Computed values

* amorphous HfO2 with 6.7 OH per nm², reaction O-H* + Y(MeCp)3 → O-Y(MeCp)2* + MeCpH (Y(MeCp)3 = tris(methylcyclopentadienyl)yttrium) at a full inhibitor layer of butanethiol (bound by BuSH + OH* → C4H9S* + H2O; 3.3 per nm²), 1.19 nm² cell, gas at 10 Pa: transition-state theory on HSE06-D3(BJ)//r2SCAN+rVV10 (remark: not checked against measurements; a spectator ligand has slipped on or left its metal; a surface atom is drawn up, over an unknown barrier; an unconfirmed saddle; crowded by its periodic images; one patch of a glass that a learned potential made; the separated products may be too high; with estimated vibrations) log₁₀ of the net reaction rate per surface site (s⁻¹) at 150 °C, side reactions ignored -18.1, log₁₀ of the net reaction rate per surface site (s⁻¹) at 250 °C, side reactions ignored -15.3, log₁₀ of the net reaction rate per surface site (s⁻¹) at 350 °C, side reactions ignored -13.3
* TiN(111) covered by a full O layer sitting where the next N layer would be, one-third H-terminated, with the O-WCl₄* formed by O-H* + WCl₅ → O-WCl₄* + HCl, H2 adsorbed, 0.93 nm² supercell: r2SCAN+rVV10 (remark: the precursor's own reaction is doubtful) Δμ per cell on adsorption (positive for positive end outward) 0.18 e Å, ΔΦ -0.36 eV, zero-point correction to the adsorption energy, ΔE_ZPE 0.15 eV, entropy change on adsorption (harmonic approximation, 250 °C, 1 bar) -116 J/(mol K)
* clean Ru(0001), reaction [C4H9S]* + HfCp2Me2 → Me* + [C4H9S]Hf(C5H5)2Me (HfCp2Me2 = bis(cyclopentadienyl)dimethylhafnium) at a full inhibitor layer of butanethiol (bound by BuSH → C4H9S* + ½ H2; 5.7 per nm²), less one molecule per cell,, A = 1.57 nm², P = 10 Pa: transition-state theory on optB88-vdW//r2SCAN+rVV10 (remark: not checked against measurements; a higher saddle may lie on the way; from a constrained structure, not a true saddle; with estimated vibrations) log10 of the surface reaction rate constant relative to the adsorbed state, k in s⁻¹, T = 250 °C -17.9
* amorphous SiO₂ film surface with an areal OH density of 4.1/nm², reaction O-H* + Ru(EtCp)2 → O-Ru(EtCp)* + EtCpH (Ru(EtCp)2 = bis(ethylcyclopentadienyl)ruthenium) at a full inhibitor layer of (tert-butyl)(dimethylamino)dimethylsilane (bound by SiMe2(tBu)(NMe2) + H* → SiC6H15* + C2H7N; 2.1 per nm²), less one molecule per cell,, A = 1.45 nm², P = 10 Pa: transition-state theory on ωB97M-V//r2SCAN+rVV10 (remark: not checked against measurements; one patch of a glass that a learned potential made; the slab has a lower form; with estimated vibrations) Ea for desorption of the gaseous product (Arrhenius, 250 °C) 0.81 eV, log10(k_des/s⁻¹) of the gaseous product at 250 °C 12.7